Computed values

Bi3PbPt4HfY3 (P-42m) was studied in r2SCAN, where its computed band gap equals 0.00 eV.